Computed values

SevenNet-l3i5 (machine-learned potential) run on Ge2 O8 Si1 Sn1 (No. 3) finished: bulk modulus B = 211 GPa